Simulation summary

PBEsol on HSE06 geometries predicts that Au on Si's site next to Bi on Si's site in diamond cubic Si (Fd-3m) (charge +1, spin 3/2, about C3v symmetry, nucleus: Si with 3 Si at 2.34 Å and 1 Au at 2.41 Å, 2.41 Å from the atom with the most spin, mean of 3 alike) (remark: the ground state is unsure; not a gapped ground state in this method; the isotropic part lacks core polarization) has a ²⁹Si Fermi contact term of -17.5 MHz and an anisotropic ²⁹Si hyperfine constant b (A∥ = a + 2b) of -8.17 MHz.
r2SCAN on HSE06 geometries predicts that Be on Si's site next to Ti on Si's site in 4H-SiC (P63mc) (4H polytype, charge 0, spin 1, on the hexagonal site of Si and the quasi-cubic site of Si, about Cs symmetry, nucleus: Si with 4 C at 1.87 to 1.90 Å, 1.87 Å from the atom with the most spin, mean of 2 alike) (remark: rough, as it's sensitive to the k-mesh; the isotropic part lacks core polarization) has a ²⁹Si Fermi contact term of 11.3 MHz and an anisotropic ²⁹Si hyperfine constant b (A∥ = a + 2b) of -1.27 MHz.